Computed values

Formula; Space group; Case; Functional; Remark; Result
Mg2Hg2Se3Te; P3m1; +2% biaxial strain in the (0001) plane; HSE06; -; "theoretical direct gap E_g,dir 0.808 eV; strain energy per atom 5.824 meV/atom; mean in-plane normal stress in the tension-positive convention 1.548 GPa"
RbMgH2F; P4/mmm; +0.75% uniaxial strain along [110]; r2SCAN; -; "lattice constant a 4.093 Å; unit-cell parameter c 4.089 Å; crystal density 3.170 g/cm3; mean NN distance 2.213 Å; shortest bond length from F to its first coordination sphere 2.045 Å; longest F bond length in the first coordination shell 2.045 Å"
trigonal HfZrSnTe6; #156; -; r2SCAN+rVV10; -; "crystal density 6.727 g/cm3; mean NN distance 2.910 Å; lattice constant a 4.024 Å; unit-cell parameter c 20.32 Å; average distance from the Sn site to its 6 nearest neighbors 2.925 Å"
monoclinic YSc3O8; #8; -; r2SCAN; -; lowest zone-centre optic mode frequency (negative when imaginary) 151.8 cm^-1
CoI3; R-3; -; LDA; -; volume 28.4 Å³/atom
orthorhombic ordered In0.2Al0.8Sb0.2As0.8; #44; at 6 GPa; PBEsol; -; volume 23.0 Å³/atom
rhombohedral CaBi2SnO6; #146; +1% uniaxial strain along [11-20]; PBEsol; -; "lowest zone-centre optic mode frequency (negative when imaginary) 71.63 cm^-1; average high-frequency dielectric constant 5.651; directionally averaged long-wavelength refractive index 2.377"
tetragonal Mg2NbRh4In; #123; -; PBEsol; without LO-TO splitting; top zone-centre optical mode 338 cm^-1
triclinic ordered Mg0.5Cd0.5SiSb1.5As0.5; #1; -; HSE06; -; theoretical band-gap energy 1.28 eV
monoclinic ordered Mg0.2Cd0.8Te0.4S0.6; #8; -; PBEsol; -; formation energy per atom -0.63 eV per atom
cubic HfZn3; #221; -; r2SCAN+SOC; -; density of states within about 0.2 eV of the Fermi energy 0.583 states/eV per atom
cubic AgRhPdZn; #216; -; PBEsol; -; B_0 173 GPa
trigonal Li6OTe2; #164; -; r2SCAN; -; volume 16.5 Å³/atom
triclinic ZrW3O8; #1; -; rSCAN; doubtful: it includes the strain energy of another functional's geometry; formation energy per atom -2.25 eV per atom
CsNa2BiF6; R3; -; HISS+SOC; -; theoretical direct gap E_g,dir 6.511 eV
tetragonal MgY2SnN4; #121; -; r2SCAN; -; low-frequency dielectric constant 10.7
rhombohedral ordered ZnSe0.6Te0.4; #160; -; PET-OMAD-S (machine-learned potential); -; volume 24.6 Å³/atom
orthorhombic ordered MgS0.5Se0.25Te0.25; #38; -; r2SCAN; -; volume 26.1 Å³/atom
trigonal Be3Hg2ZnS6; #156; -3.6% biaxial strain in the (0001) plane; PBEsol; -; "strain energy per atom 20.56 meV/atom; mean in-plane normal stress in the tension-positive convention -5.236 GPa"
pyrite-type GeN2; #205; -; PBEsol; without LO-TO splitting; top zone-centre optical mode 993 cm^-1
rhombohedral Ba2AuSb; #166; -; HSE06; -; theoretical band-gap energy 0.99 eV
Ti4RuIrSi4; C2/m; -; HSE06; -; volume 14.5 Å³/atom
orthorhombic ordered ScP0.25As0.75; #65; -3% uniaxial strain along [010]; r2SCAN; without LO-TO splitting; top zone-centre optical mode 337 cm^-1
tetragonal ordered Sc0.2Al0.8N; #119; -; PBEsol; -; "single-crystal elastic constant C33 262.2 GPa; single-crystal elastic constant C44 92.07 GPa; Poisson's ratio from the Hill-averaged bulk and shear moduli 0.309; v_L (polycrystal) 9.459 km/s; speed of sound (shear waves, polycrystal) 4.969 km/s; Debye temperature derived from elastic moduli 740.2 K"
tetragonal Ga4CO4; #82; +1.5% uniaxial strain along [110], other dimensions held; PBEsol; -; low-frequency dielectric constant 8.4
tetragonal TaTiRu6; #123; -; PBEsol; -; volume 14.1 Å³/atom
orthorhombic K2InLiTeSe; #24; -; r2SCAN+D4; doubtful: it includes the strain energy of another functional's geometry; formation energy per atom -0.91 eV per atom
orthorhombic ordered Sn0.25Si0.75; #59; -2.25% biaxial strain in the (010) plane; r2SCAN; -; lowest zone-centre optic mode frequency (negative when imaginary) 73.80 cm^-1
tetragonal MgGaP; #129; -; PBEsol; -; "density of states within about 0.4 eV of the Fermi energy 0.328 states/eV per atom; highest Γ-point phonon frequency of the simulation cell 348.9 cm^-1"
VRuIr2O8; Immm; -; r2SCAN; -; "density of states within about 0.4 eV of the Fermi energy 0.426 states/eV per atom; spin polarization around the Fermi energy 16.28 %; largest atomic spin magnetic moment 0.984 μ_B"
hexagonal lanthanum indate; #194; -2% uniaxial strain along [11-20]; r2SCAN; -; "strain energy per atom 2.707 meV/atom; applied uniaxial stress (σ > 0 for tension) -2.766 GPa"
hexagonal ordered Mg0.5Cd1.5Pd; #191; on the lattice of MgPd2Zn3; r2SCAN; without LO-TO splitting; top zone-centre optical mode 374 cm^-1